Calculated properties

EAM (force field) predicts that CoNi5Al6 in P2/m (-1.6% biaxial strain in the (001) plane) has a ΔE vs. the undeformed cell of 4.671 meV/atom and an average in-plane stress (σxx + σyy)/2 (tensile > 0) of -4.147 GPa.